At the BSE on r2SCAN level, CaO$_2$ (calcium dioxide) [I4/mmm] shows a X-ray linear dichroism (XLD) at the oxygen K edge of 16.75 Mb and a BSE core-exciton binding energy of the first O K-edge peak of 5.0 eV. At the DFT-r2SCAN level, BaLaScZrO$_6$ [P2$_1$] shows a volume per atom of 14 Å^3/atom. According to DFT-HSE06, the Ta-Pt-Al compound TaPtAl [Cmcm] has a ρ of 14.42 g/cm^3 and a formation energy with respect to competing phases of 82 meV atom⁻¹. At the DFT-r2SCAN level, Al$_3$BS$_6$ [P2$_1$/c] shows a volume per atom of 23 Å^3/atom. At the Boltzmann equation in PET-MAD, on a structure that the potential relaxed and DFT didn't level, SrAs [P-62m] (temperature: 300, grain: 50) shows a mean lattice thermal conductivity κ$_L$ at 300 K (BTE, machine learning potential) of 3.43 W/(m·K), a BTE-calculated κ$_{latt}$ in the direction of easiest heat flow at 300 K (ML interatomic potential) of 3.56 W/(m·K), a κ$_L$ along the lowest-κ direction at 300 K (MLIP, BTE) of 3.36 W/(m·K), a ratio of maximum to minimum directional lattice thermal conductivity at 300 K from the Boltzmann transport equation with a machine learning interatomic potential of 1.06, a direction-averaged LTC in the isotopically pure limit at 300 K (MLP-based phonon BTE) of 3.45 W/(m·K) and a mean ratio of phonon linewidth to phonon frequency at 300 K from the Boltzmann equation with MLIP force constants of 1.32 %. At the DFT-r2SCAN level, the sodium beryllium aluminum oxide NaBe$_2$AlO$_4$ [R-3m] shows a formation energy of -2.8 eV/atom. According to r2SCAN, harmonic, the zirconium nickel aluminum nitride Zr$_3$NiAl$_2$N [Fd-3m] has a min ω$_{opt}$(Γ) (r2SCAN, < 0 if imaginary) of 125 cm^-1, a max. phonon frequency at q = 0 (r2SCAN, without NAC) of 540 cm^-1, a min. cell-doubling phonon freq. (r2SCAN, imaginary as negative) of 92 cm^-1, a frequency of the most unstable phonon mode from r2SCAN (negative, or 0 if all modes are stable) of 0 cm^-1, a maximum phonon energy ħω_max (r²SCAN) of 540 cm^-1 and a r²SCAN mean phonon frequency of 256 cm^-1. According to DFT-r2SCAN, V3Mn3Si2 [R32] has a maximum on-site magnetic moment of 1.86 μB, a magnetization of 0.31 T and a spin polarization ratio at the Fermi energy (absolute value) of 26 %. At the the Bethe-Salpeter equation (on r2SCAN's bands) level, GeTe$_2$Se$_2$S$_6$O$_{18}$F$_6$ [P-1] shows a Bethe-Salpeter binding energy E$_b$ of the first singlet exciton of 1.469 eV, an energy of the lowest singlet exciton relative to the lowest triplet of 1566.8 meV, a lowest bright exciton oscillator strength for optimally polarised light of 0.6 per nm³ and a first bright exciton's total oscillator strength of 0.21 per nm³. At the DFT-r2SCAN level, the Zr-Zn-In compound Zr$_2$ZnIn$_3$ [Cmmm] shows a bulk modulus B of 95 GPa. According to r2SCAN+rVV10, the strontium lead telluride SrPb$_4$Te$_5$ [Immm] has a magnetic moment per atom of 0.0 Bohr magnetons per atom. According to r2SCAN+rVV10, ZnInGaSnP$_4$ [I-4] (temperature: 300) has a max. principal κ$_L$ (300 K, BTE, r2SCAN) of 40.59 W/(m·K), a mean κ$_{lat}$ at 300 K with no phonon–isotope scattering (r2SCAN phonon BTE) of 42.82 W/(m·K), a four-phonon (4ph) share of scattering among the phonons responsible for heat transport at 300 K from the Peierls–Boltzmann equation in r2SCAN of 15.8 %, a phonon MFP at 50% of cumulative κ$_L$ at 300 K from the Boltzmann transport equation with r2SCAN of 454.4 nm, a κ$_L$ along a at 300 K (BTE, r2SCAN) of 40.59 W/(m·K) and a b-axis lattice thermal conductivity at 300 K from the Boltzmann transport equation with r2SCAN of 40.59 W/(m·K).